HfSSe (space group Cm)
functional: rev-vdW-DF2
heat of formation: -1.5 eV atom⁻¹

ordered In0.6Ga0.4P0.4As0.6 (space group R3m)
functional: PBE+D3(BJ)
remark: doubtful: it includes the strain energy of another functional's geometry
heat of formation: -0.2 eV atom⁻¹

BaCuTeF (space group P4/nmm)
functional: MS2
remark: doubtful: it includes the strain energy of another functional's geometry
heat of formation: -1.9 eV atom⁻¹

CuPt-ordered In0.5Ga0.5Sb
functional: DFT (PBE)
remark: doubtful: it includes the strain energy of another functional's geometry
heat of formation: -0.1 eV atom⁻¹

corundum-type In2O3
functional: DFT (PBEsol)
heat of formation: -1.7 eV atom⁻¹
lab value: formation enthalpy -925.92 kJ/mol (α, 298 K)

Li3Sc2AlAs3I3 (space group P31m)
functional: PET-OMat-S (machine-learned potential)
heat of formation: -0.9 eV atom⁻¹

FePt2Ni (space group Pmmm)
functional: DFT (PBEsol)
heat of formation: -0.2 eV atom⁻¹

HfS3 (space group P21/m), two-dimensional (2D) nanosheet, layer number N = 1
functional: PET-OMAD-S (machine-learned potential)
remark: doubtful: it includes the strain energy of another functional's geometry
heat of formation: -1.3 eV atom⁻¹

VNbC2 (space group P-6m2)
functional: DFT (PBE)
remark: doubtful: it includes the strain energy of another functional's geometry
heat of formation: -0.1 eV atom⁻¹

tetragonal Fe2As (space group P4/nmm)
functional: MACE-MPA-0 (machine-learned potential)
heat of formation: 0.0 eV atom⁻¹

ordered PbS0.125Se0.375Te0.5 (space group C2/m)
functional: DFT (PBEsol)
heat of formation: -0.4 eV atom⁻¹

Ga4P3As (space group Amm2)
functional: DFT (PBE)
heat of formation: -0.4 eV atom⁻¹